Simulation summary

compound  system  theory  smallest-magnitude principal value of the ¹³C hyperfine tensor [MHz]  middle principal component of the carbon-13 HFC tensor (ordered by magnitude) [MHz]  ¹³C hyperfine principal value A_zz (largest in magnitude) [MHz]  core contribution to A_iso(¹³C) [MHz]
4H-silicon carbide  Si antisite on the C site, 4H polytype, charge +1, spin 1/2, on the quasi-cubic site of C, about C1 symmetry, nucleus: C with 4 Si at 1.85 to 1.90 Å, 3.18 Å from the atom with the most spin  HSE06  0.45  0.83  11.7  -3.93